First-principles data

| Compound | System | Functional | Remark | Ionization energy [eV] |
|---|---|---|---|---|
| GeBiSbTe4 | atomically thin sheet | PBEsol | doubtful | 4.59 |
| SnGaSbS4 | atomically thin sheet | WC | doubtful | 5.19 |
| GeSe | atomically thin sheet, at the lattice parameters of GeS | optB88-vdW | doubtful: it relaxed to a cell whose proportions differ from the given one's by over 8% | 4.51 |
| ZrHf2S2Se4 | atomically thin sheet, uniaxial strain of +2.25% in the sheet plane, transverse to the shortest primitive vector, no Poisson relaxation | HSE06@PBE | - | 6.30 |
| SnPtS4 | sheet, +0.5% biaxial strain in its plane | LDA | - | 6.33 |
| PtZrSe2Te2 | atomically thin sheet | LDA | doubtful | 5.04 |
| WMoS4 | sheet, +2% biaxial strain in its plane | r2SCAN | - | 5.86 |
| Al2BN3 | sheet, +1% biaxial strain in its plane | PBEsol | - | 5.41 |
| Al2SeS | sheet, on the lattice of Ga2SeS | PBE | doubtful | 5.97 |
| GaTe | atomically thin sheet, +3% in-plane biaxial strain | PBE+D4 | - | 5.23 |
| TiSSe | sheet, on the lattice of SnSSe | rSCAN | doubtful | 6.25 |
| HfSSe | atomically thin sheet, +1.6% in-plane biaxial strain | HSE06@PBE | doubtful | 6.37 |